Within HSE06, InGa4PAs4 (R3m, #160) is found to have a volume of 23.5 Å³ per atom.